DFT results

Calculations on Cs2OsO4Cl2 in C2 with r2SCAN+rVV10 yield a formation energy from the elements of -1.56 eV per atom.
Calculations on tetragonal LiZnAl₄Sb₅ in I-4, no. 82 with r2SCAN yield a theoretical density of 4.39 g cm⁻³, a formation energy with respect to competing phases of 24 meV atom⁻¹ and a cohesion energy of 3.04 eV per atom.
With PBE0, we obtain for orthorhombic NaSm(CO₃)₂ in Pmc2₁, no. 26 a formation energy from the elements of -2.21 eV per atom.
With HSE06, we obtain for hexagonal CuGa₂AlO₅ in P-6m2, no. 187 a formation energy from the elements of -2.02 eV per atom.